## wurtzite aluminum nitride, calcium dopant on an aluminum site next to an interstitial hydrogen atom, most stable configuration of each charge state
DD-r²SCAN results
remark: the pair may not be bound; not checked against measurements
V_rel (q = -2, EF = VBM): 16.5 Å³
relaxation volume at charge -2, Fermi level at the bottom of the conduction band: 2.5 Å³
dE_f/dε_∥ ((001) biaxial strain, tension positive, charge state -2, EF = E_VBM): -575 meV/%
minimum ∂E_form/∂ε over orientations, uniaxial tension along [100] with lateral relaxation, charge state -2, Fermi level at Ev: -216 meV/%
maximum strain derivative of the defect formation energy over orientations, uniaxial tension along [100], charge state -2, Fermi level at the VBM: -199 meV/%

## cubic yttrium oxide [Ia-3], interstitial tin atom, in the most stable geometry along its diffusion pathway
DFT-PBEsol results
remark: not checked against measurements
V_rel (q = +4, EF = VBM): 15.3 Å³
relaxation volume at charge +4, Fermi level at the bottom of the conduction band: 31.7 Å³